Crystal	Symmetry	System	Functional	Result
ordered Cd₀.₅Mg₀.₃₇₅Zn₀.₁₂₅S₀.₂₅Te₀.₇₅	#8	shear strain of +4.5% between the [010] and [100] directions	r2SCAN50	calculated band gap 3.9 eV
Ag7Cu	Cmmm	-	PBEsol	bulk modulus 123 GPa